First-principles data

| Crystal | System | Method | Remark | Result |
|---|---|---|---|---|
| thermal ALD of NiSi2 on Si-terminated NiSi2(111) using Ni(CO)4 and then SiH4 | doses: 10 Pa for 2 s then 100 Pa for 10 s, with 5 s purges | a mean-field microkinetic model on RPBE//rev-vdW-DF2 (worse than guessing on published processes) | this model missed its lab check; growth from the precursor alone may be false; the model has no sink for the precursor's carbon, so any that stays limits growth; saturation is unsure, as dense layers rebuild the surface; no growth of NiSi2; that may be false, as this functional puts deposition too far uphill | net growth per cycle of nickel at a deposition temperature of 400 °C 0.00 atoms/nm²; net growth per cycle of silicon at a deposition temperature of 400 °C 0.00 atoms/nm² |
| thermal ALD of Ni2Si on Ni-terminated δ-Ni2Si(100) (axes b < a < c) from Ni(iPr-dad)2, then Si2H6 | doses: 10 Pa for 2 s then 100 Pa for 10 s, with 5 s purges, iPr-dad: 1,4-diisopropyl-1,4-diazabutadiene | a mean-field microkinetic model on r²SCAN+rVV10//rev-vdW-DF2 (worse than guessing on published processes) | this model missed its lab check; growth from the precursor alone may be false; the model has no sink for the precursor's carbon, so any that stays limits growth; saturation is unsure, as dense layers rebuild the surface; unlimited, CVD-like growth from an endless supply of gas, off the film's composition, with solid C favoured; the precursor alone deposits more if its residues can form a compound; may be a numerical spike | net growth per cycle of nickel at a deposition temperature of 300 °C 2.5 atoms/nm²; net growth per cycle of silicon at a deposition temperature of 300 °C 5.0 atoms/nm² |